First-principles data

[r2SCAN+SOC] Sr2RhZn (space group #160), neutral vacant Sr site (Va_Sr) (site 2 of 2), 28-atom cell: density of states within about 0.4 eV of the Fermi level = 0.566 states/eV per atom